Computed values

Formula, Symmetry, Case, Theory, Remark, Total effective activation energy (vacancy formation plus migration) for diffusion perpendicular to the c axis by Y vacancies at 300 °C [eV], "Total effective activation energy for diffusion perpendicular to the c axis by vacancy pairs (divacancies) at 300 °C, formation plus migration [eV]", Effective activation energy for Y interstitial-mediated diffusion in the basal plane at 300 °C (formation + migration) [eV]
Al3Y, P63/mmc, 0.2 at.% excess Y, RPBE + dilute-defect thermodynamics, the same calculation in r2SCAN missed its lab check on diffusion in compounds; a lower path may exist, 6.73, 6.39, 4.51